Calculated properties

Crystal  Symmetry  System  Theory  Remark  Result
La2NiGa6  Fm-3m  (110) surface, 6.2 Å film  HSE06  doubtful: it includes the strain energy of another functional's geometry  surface energy per unit area 1.13 J/m2
intermetallic LaY<sub>2</sub>Cu<sub>2</sub>Al<sub>7</sub>  C2/m  neutral lanthanum-on-aluminum antisite (La<sub>Al</sub>) (6-fold site), calculated in a cell of 36 atoms  r2SCAN  -  mean radial displacement of the defect's first coordination shell (positive outward) 0.164 Å; largest displacement of a host atom 0.166 Å
Pd<sub>2</sub>AuSi<sub>4</sub> (palladium gold silicide)  R-3m  (10-11) surface, film 10.0 angstroms in thickness  HSE06  -  calculated band gap E<sub>g</sub> 0.00 eV
Zr<sub>6</sub>IrTe<sub>2</sub> (zirconium iridium telluride)  P31m  neutral missing zirconium atom (v<sub>Zr</sub>) (14-fold site), 27-atom supercell, referenced to the pure elements  HSE06  doubtful: it includes the strain energy of another functional's geometry  E<sub>f</sub> 2.94 eV
NiAs-type scandium monotelluride  -  (11-20) surface, film 14.1 angstroms in thickness  PBEsol  -  electron work function 3.41 eV
ThCr2Si2-type Co$_{2}$NdP$_{2}$  -  -  PBEsol+DMFT  -  largest lasting magnetic moment of any d shell in the paramagnetic regime 0.375 Bohr magnetons; max. d-shell μ<sub>inst</sub> 1.393 Bohr magnetons; QP mass enhancement 1.696
melilite-type Sr<sub>2</sub>MnSi<sub>2</sub>O<sub>7</sub>  -  -  HSE06  -  calculated largest energy gap near the Fermi level 3.954 eV; calculated gap between the highest occupied and lowest unoccupied levels 3.954 eV; maximum site-projected spin moment 4.257 Bohr magnetons
In<sub>8</sub>PAs<sub>3</sub>Sb<sub>4</sub>  Pm  neutral missing antimony atom (v<sub>Sb</sub>) (site 4 of 4), calculated in a cell of 32 atoms  r2SCAN  doubtful  net magnetic moment of the simulation cell (spin only) 0.407 Bohr magnetons; maximum site-projected spin moment 0.047 Bohr magnetons